Simulation summary

A neutral Nb interstitial in Na2TaNbO6 (space group C2) (30-atom cell, from the pure elements) was studied in PET-OMat-S (machine-learned potential), where its defect formation energy equals 3.46 eV.

The (111) facet of cuprite (dicopper oxide) (4.9 Å film) was studied in DFT (PBEsol), where its surface energy equals 0.91 J/m2.

Within DFT (PBE), HfZrN2 (space group C2/m) is found to have an elastic Debye temperature of 555.5 K.

The point defect O_N in VWN2 (space group P-6m2, hexagonal) (25% O) was studied in DFT (PBE), where its lattice constant a equals 2.806 Å, its lattice constant c equals 6.140 Å, its mean distance from the doped site to its 6 nearest neighbours equals 2.340 Å and its change in volume per atom equals 9.402 %.

the Mo3InTe3 (0001) surface (space group P63/m, hexagonal) (9.1 Å film) was studied in PET-OMAD-S (machine-learned potential), where its surface energy equals 0.87 J/m2.

Zn10S6Te3Se (space group P1, triclinic) was studied in Stillinger-Weber (force field), where its bulk modulus equals 85 GPa.

Nb2SeS3Br4 (space group Cm, monoclinic) was studied in rev-vdW-DF2 (remark: doubtful: it includes the strain energy of another functional's geometry), where its energy of mixing from NbSe2Br2 and NbS2Br2 in the C2/m structure equals 5.15 meV/atom.

Within DFT (PBE), Ta4CuPt3Al8 (space group Immm, orthorhombic) is found to have an energy of formation of -0.22 eV/atom.